First-principles data

* PtFeCo6 (Cmmm): DFT-r2SCAN polycrystalline longitudinal sound velocity 5.402 km s⁻¹, transverse elastic wave velocity in the polycrystal 2.745 km s⁻¹, θD from the mean sound velocity 403.8 K
* ScAgZnAl (F-43m), constrained to the ScCuZnAl lattice: MACE-MPA-0 (machine-learned potential) polycrystalline longitudinal sound velocity 5.672 km s⁻¹, transverse elastic wave velocity in the polycrystal 2.766 km s⁻¹, θD from the mean sound velocity 371.3 K
* Ni2AuZn (P4/mmm): DFT-r2SCAN polycrystalline longitudinal sound velocity 4.669 km s⁻¹, transverse elastic wave velocity in the polycrystal 2.345 km s⁻¹, θD from the mean sound velocity 334.4 K
* La2Zr2S7 (Fd-3m): SevenNet-0 (machine-learned potential) polycrystalline longitudinal sound velocity 5.065 km s⁻¹, transverse elastic wave velocity in the polycrystal 2.416 km s⁻¹, θD from the mean sound velocity 276.5 K